amorphous InGaZnO_x (In/Ga/Zn molar ratio 1/1/2), O atom (neighbours Ga at 1.84 Å (which has 4 O), Ga at 1.89 Å (5 O), Zn at 1.92 Å (5 O)), no defects, quench #2 by LAK ΔSCF on r2SCAN geometries (remark: not checked against measurements; a learned potential made the glass) => core-level O 1s binding-energy shift (relative to its element's mean in the defect-free film) 0.06 eV
monoclinic Ga2O3, As_{O} defect, charge -1, on the O site with 3 Ga at 1.84 to 1.94 Å, atom: O with 4 Ga at 1.83 to 2.18 Å, 3.0 Å from the defect by HSE06 ΔSCF on r2SCAN geometries (remark: such values missed their lab check) => core-level O 1s binding-energy shift (relative to the same site in the perfect crystal) -0.81 eV, core-level O 1s binding-energy shift (relative to the mean over O's sites in the perfect crystal) -0.71 eV
amorphous Al2O3 sandwiched between TiN(001) electrodes with 5.2 additional O atoms/nm², O atom (bonded to 3 Al at 1.91 to 2.00 Å and 1 Ti at 2.04 Å; 2.0 Å into the amorphous Al2O3 from the electrode's outer plane) in a stack by r2SCAN ΔSCF (remark: atoms' shifts narrowly missed their lab check; one small model of the interface; the stack has a lower, rebuilt form; the shift's zero is unsure by a few tenths of an eV) => core-level O 1s binding-energy shift (relative to the mean line 3 to 5.5 Å from the metal in the amorphous Al2O3) 0.04 eV
monoclinic ZrO2 (space group P21/c), vacancy of O, charge 0, on the O site with 4 Zr at 2.15 to 2.27 Å, atom: O with 4 Zr at 2.12 to 2.34 Å, 2.5 Å from the defect by PBEsol ΔSCF on r2SCAN geometries (remark: such values missed their lab check) => core-level O 1s binding-energy shift (relative to the same site in the perfect crystal) 0.10 eV, core-level O 1s binding-energy shift (relative to the mean over O's sites in the perfect crystal) 0.32 eV
4H-SiC (space group P63mc, hexagonal), (P_{Si}–O_{i}) defect complex, 4H polytype, charge -1, on the Si site with 4 C at 1.88 to 1.89 Å, atom: O with 1 P at 1.77 Å, 3 Si at 1.78 to 1.80 Å and 5 C at 2.27 to 2.32 Å, part of the defect by HSE06 ΔSCF on r2SCAN geometries (remark: such values missed their lab check) => core-level O 1s binding-energy shift (relative to O on C's site at charge +2) -4.01 eV
ZnO(0001) (wurtzite, hydroxylated, 5.6 bridging OH/nm²), surface O atom (bonded to H and 3 Zn; level with the surface's top heavy atom; one of 6 alike) by HSE06 ΔSCF on r2SCAN+rVV10 geometries (remark: the slab has an unscreened polarization field; the slab's own field lowers the top's lines by roughly 0.2 eV against the substrate's) => core-level O 1s binding-energy shift (relative to the substrate's own line) 1.47 eV
a-HfO2-coated MoS2 monolayer, O atom (bonded to 1 O at 1.46 Å and 3 Hf at 2.21 to 2.38 Å; 1.5 Å from the defect's centre; 2.7 Å into the amorphous HfO2 from the interface) at an O dangling bond (backed by two Hf) (charge +1; 1.8 Å into the amorphous HfO2 from the interface) in a stack by PBEsol ΔSCF on HSE06+D3(BJ) geometries (remark: atoms' shifts narrowly missed their lab check; one small model of the interface) => core-level O 1s binding-energy shift (relative to the same atom without the defect) 2.37 eV, initial-state part of the O 1s shift (relative to the same atom without the defect) 2.52 eV, final-state (screening) part of the O 1s shift (relative to the same atom without the defect) -0.15 eV
monoclinic HfO2 (space group P21/c), N on O's site next to interstitial H, charge +2, on the O site with 3 Hf at 2.04 to 2.14 Å, atom: O with 1 N at 1.49 Å and 3 Hf at 2.21 to 2.26 Å, 1.5 Å from the defect by r2SCAN ΔSCF (remark: such values missed their lab check) => core-level O 1s binding-energy shift (relative to the same site in the perfect crystal) 2.92 eV, core-level O 1s binding-energy shift (relative to the mean over O's sites in the perfect crystal) 2.68 eV, initial-state part of the O 1s shift (relative to the same site in the perfect crystal) 2.81 eV, final-state (screening) part of the O 1s shift (relative to the same site in the perfect crystal) 0.11 eV
amorphous InGaZnO_x (In/Ga/Zn molar ratio 3/2/1), O atom (of those within 4 Å) whose 1s level changes most at an O vacancy (charge 0) by r2SCAN ΔSCF (remark: not checked against measurements; a learned potential made the glass; some sites may ionize in a larger cell; some sites aren't minima in HSE06) => core-level O 1s binding-energy shift (relative to its element's mean in the defect-free film, mean over 8 sites) -0.17 eV, core-level O 1s binding-energy shift (relative to its element's mean in the defect-free film, lowest of 8 sites) -1.23 eV, core-level O 1s binding-energy shift (relative to its element's mean in the defect-free film, highest of 8 sites) 0.82 eV, scatter (1σ) of the core-level O 1s binding-energy shift (over 8 sites) 0.61 eV
anatase TiO2 (space group I41/amd), F on O's site next to Y on Ti's site, charge 0, atom: O with 2 Ti at 1.91 to 1.92 Å and 1 Y at 2.23 Å, 2.2 Å from the defect by PBEsol ΔSCF on r2SCAN geometries (remark: such values missed their lab check) => core-level O 1s binding-energy shift (relative to the perfect crystal) -0.22 eV
In-Ga-O in the amorphous phase (In:Ga at. ratio 3:1), O atom (neighbours Ga at 1.81 Å (which has 4 O), Ga at 1.99 Å (5 O), In at 2.10 Å (6 O)), no defects, quench #2 by LAK ΔSCF on r2SCAN geometries (remark: not checked against measurements; a learned potential made the glass) => core-level O 1s binding-energy shift (relative to its element's mean in the defect-free film) 0.17 eV
InGaZnO4 in a low-density amorphous state at 5.53 g/cm³, O atom (neighbours Ga at 1.80 Å (which has 4 O), In at 2.09 Å (5 O), In at 2.23 Å (6 O); 2.73 Å from the defect) at an O vacancy holding two H (charge 0; as two H on metals; the missing O was bonded to 2 In and 1 Zn; nearest metals In at 2.0 Å, Zn at 2.1 Å, In at 2.1 Å, Zn at 3.6 Å and Zn at 3.6 Å) by HSE06 ΔSCF on r2SCAN geometries (remark: not checked against measurements; a learned potential made the glass) => core-level O 1s binding-energy shift (relative to its element's mean in the defect-free film) -0.27 eV